First-principles data

HSE12 predicts that neutral $\mathrm{v_{Cr}}$ in Ni$_{2}$Cr (space group I4/mmm) (27-site supercell) has a density of states within about 0.4 eV of the Fermi level of 0.602 states/eV per atom. r2SCAN+SOC gives Zr substituting for Hf in Ti3HfCN3 (space group Pm-3m) (1 in 4) a density of states within about 0.4 eV of the Fermi level of 0.373 states/eV per atom. r2SCAN gives AlIr$_{2}$TaSr (space group I$\bar{4}$m2) a formation energy of -0.68 eV/atom. PET-OMat-S (machine-learned potential) predicts that neutral $\mathrm{In_{Sc}}$ in ordered In$_{0.5}$Sc$_{0.5}$N (space group Pmc2$_{1}$) (32-atom supercell, referenced to the pure elements) has a formation energy of 3.55 eV. MGGAC predicts that BiTa$_{3}$K$_{4}$O$_{12}$ (space group Im$\bar{3}$m) has a calculated widest gap near the Fermi level of 1.799 eV and a calculated gap between filled and empty levels of 1.799 eV. r2SCAN+SOC predicts that the (001) face of La$_{3}$GeS$_{2}$ (space group Immm) (6.3 Å thick) has a work function of 2.12 eV. r2SCAN predicts that the (010) surface of Li2PbO3 (space group C2/c) (13.9 Å film) has a surface energy of 1.48 J/m2. MACE-MPA-0 (machine-learned potential) gives Cr$_{2}$RhRuP$_{4}$ (space group Pm) (remark: not the ground state) an elastic Debye temperature of 501.1 K.